Simulation summary

We ran DFT-PBEsol on Ba2NiGe (No. 160) and found that its bulk modulus is 16 GPa.
When TiRuAl2 (No. 225) is calculated with DFT (LDA) (remark: doubtful: it includes the strain energy of another functional's geometry), the enthalpy of formation is -0.4 eV per atom.
We ran DFT-r2SCAN on Mg2SO (No. 65) (remark: without LO-TO splitting) and found that its ω_max(Γ) is 549 cm^-1.
When ScYTl2Te3S (No. 6) is calculated with PET-MAD-S 1.6 (machine-learned potential) (remark: without LO-TO splitting), the ω_max(Γ) is 251 cm^-1.